Simulation summary

We ran HSE06@PBE on MgCd2ZnS4 in P3m1, No. 156 and found that its calculated E_gap is 2.64 eV.
We ran vdW-DF2 on CuHgI4 in P-4m2 and found that its DOS within ~0.2 eV of E_F is 0.880 states/eV per atom.